Formula	Symmetry	Method	Remark	Result
MnNi9Ga2	P4/mmm	r²SCAN	-	R at λ = 450 nm 61 %; R at λ = 550 nm 65 %; R at λ = 633 nm 67 %; R at λ = 650 nm 66 %
TaWS4	Cmm2	r²SCAN+rVV10	elastically unstable	elastic modulus c11 233 GPa; elastic modulus c12 11.3 GPa; elastic modulus c13 60.2 GPa; elastic modulus c22 49.8 GPa; elastic modulus c23 3.0 GPa; elastic modulus c33 230 GPa
AgP4N7	Pmn21	r²SCAN	-	Bader volume averaged over Ag sites 20.7 Å^3; Bader volume averaged over P sites 3.4 Å^3; Bader volume averaged over N sites 14.7 Å^3
InZn2Ba	R3m	r²SCAN	-	Bader volume averaged over Ba sites 31.8 Å^3; Bader volume averaged over Zn sites 22.3 Å^3; Bader volume averaged over In sites 32.8 Å^3
Ir5Nb4Zr	P4/mmm	r²SCAN	-	elastic modulus c11 393 GPa; elastic modulus c12 162 GPa; elastic modulus c13 197 GPa; elastic modulus c33 440 GPa; elastic modulus c44 113 GPa; elastic modulus c66 50.8 GPa
YbNiSn	Pnma	r²SCAN	-	intraband plasma frequency 2.85 eV; rms Fermi velocity ⟨v_F²⟩^(1/2) 2.54 ×10⁵ m/s; ρλ 17.0 ×10⁻¹⁶ Ω m²; minimum plasma frequency 2.20 eV; ωp,max 3.37 eV; best-axis ρλ 11.9 ×10⁻¹⁶ Ω m²
In5Zn	C2/m	r²SCAN	-	CIE 1976 lightness 96; CIELAB a* 0.00; CIELAB yellow-blue coordinate b* 0.00; CIELAB chroma C* 0.00
ZnEuCsO3	Cmcm	r²SCAN	-	atomic volume 18.8 A^3/atom
PuLiK2Br6	P2_1/c	r²SCAN+rVV10	-	formation energy -1.93 eV/atom
Cu6FeGeS8	F-43m	r²SCAN+SOC	-	μ_orb of Cu (spins ∥ a) 0.015 μ_B; μ_orb of Fe (spins ∥ a) 0.030 μ_B
CuSb	P6_3/mmc	r²SCAN	-	imaginary part of the dielectric constant due to interband transitions at 3 eV 7.5; imaginary part of the dielectric constant due to interband transitions at 5 eV 6.0
CeAl(BO3)2	R-3	r²SCAN+U shifted to the HSE06 gap	-	long-wavelength index of refraction 1.72; optical dielectric constant 2.95; refractive index at 589 nm 1.73; Δn(λ → ∞) 0.047; birefringence Δn at 589 nm 0.048; Abbe coefficient 76
CuNa2H3	Cmce	r²SCAN	-	electron effective mass 0.77 m₀
C14H19NO4S	P21	r²SCAN+rVV10	-	Bader volume averaged over C sites 9.1 Å^3; Bader volume averaged over H sites 5.9 Å^3; Bader volume averaged over O sites 15.4 Å^3; Bader volume averaged over N sites 12.5 Å^3; Bader volume averaged over S sites 24.3 Å^3
InSn2	I4/mmm	r²SCAN	-	small-sphere absorption in water over the 400–700 nm range 4.2 μm²/μm³; small-sphere absorption in water over the 700–1350 nm range 1.4 μm²/μm³
K3NaCr2Cl9	P-3m1	r²SCAN+U+rVV10	-	Bader volume averaged over K sites 22.4 Å^3; Bader volume averaged over Na sites 8.0 Å^3; Bader volume averaged over Cr sites 9.9 Å^3; Bader volume averaged over Cl sites 30.2 Å^3
TlPdCe	P-62m	r²SCAN	-	5d orbital population per Ce atom (occupied states) 2.1; normalized first moment of the occupied Ce 5d projected density of states about EF -2.23 eV; 4f orbital population per Ce atom (occupied states) 1.2; normalized first moment of the occupied Ce 4f projected density of states about EF -0.27 eV; 4d orbital population per Pd atom (occupied states) 9.2; normalized first moment of the occupied Pd 4d projected density of states about EF -3.18 eV
VBeSi2O6	C2/c	HSE	-	computed band gap Eg 3.98 eV
GaZn3Th	I4mm	r²SCAN	-	Zn–Ga nearest-neighbor distance 2.45 Å; NN Zn–Zn separation 2.50 Å; Th–Ga nearest-neighbor distance 3.21 Å
AgLuSi	P-62m	r²SCAN	-	elastic modulus c11 179 GPa; elastic modulus c12 53.6 GPa; elastic modulus c13 68.8 GPa; elastic modulus c33 180 GPa; elastic modulus c44 75.9 GPa
Ca4AsAt5	C2/m	r²SCAN+rVV10	-	Bader volume averaged over Ca sites 15.0 Å^3; Bader volume averaged over As sites 44.3 Å^3; Bader volume averaged over At sites 54.6 Å^3
BiAsS3	Pnma	r²SCAN+rVV10	-	absolute value of eQV_zz/h at the arsenic nucleus 65.9 MHz; highest zero-field quadrupole resonance frequency of the As nuclei 33.1 MHz
Ni5Nb	Cmmm	r²SCAN	-	NN Ni–Ni separation 2.45 Å; Nb–Ni nearest-neighbor distance 2.53 Å
LaRu3B2	P6/mmm	r²SCAN	-	2p orbital population per B atom (occupied states) 2.3; normalized first moment of the occupied B 2p projected density of states about EF -3.64 eV
double perovskite IrLuBa2O6	-	r²SCAN	-	highest zero-field quadrupole resonance frequency of the O nuclei 1.36 MHz
RuCo3Zr4	Pmmm	r²SCAN	-	4d orbital population per Zr atom (occupied states) 3.1; normalized first moment of the occupied Zr 4d projected density of states about EF -2.47 eV; 3d orbital population per Co atom (occupied states) 7.8; normalized first moment of the occupied Co 3d projected density of states about EF -2.41 eV; 4d orbital population per Ru atom (occupied states) 7.4; normalized first moment of the occupied Ru 4d projected density of states about EF -2.71 eV
YScAl	Cmcm	r²SCAN	-	4d orbital population per Y atom (occupied states) 2.2; normalized first moment of the occupied Y 4d projected density of states about EF -1.56 eV; 3d orbital population per Sc atom (occupied states) 1.8; normalized first moment of the occupied Sc 3d projected density of states about EF -0.93 eV; 3p orbital population per Al atom (occupied states) 2.4; normalized first moment of the occupied Al 3p projected density of states about EF -1.86 eV
AuBa2	Fm-3m	r²SCAN	-	Ba–Au nearest-neighbor distance 3.43 Å
GeP4	P2_1/c	r²SCAN	-	product of resistivity and electron mean free path along the least favourable axis 71.1 ×10⁻¹⁶ Ω m²
PbHf2C MAX phase	-	r²SCAN	-	elastic modulus c11 258 GPa; elastic modulus c12 83.9 GPa; elastic modulus c13 71.0 GPa; elastic modulus c33 243 GPa; elastic modulus c44 76.4 GPa
Sc3BC3	Cmcm	HSE	-	computed band gap Eg 0.00 eV
C13H11N3O2	P-1	r²SCAN+rVV10 shifted to the HSE06 gap	-	E_onset (direct absorption, α = 1/μm) 2.97 eV; computed absorption onset energy minus bandgap 0.16 eV; E_onset (direct absorption, α = 10/μm) 3.02 eV; absorption coefficient at 589 nm from direct transitions 0.00 per μm; ideal solar cell efficiency for a 0.5 μm thick absorber with direct absorption only 4.7 %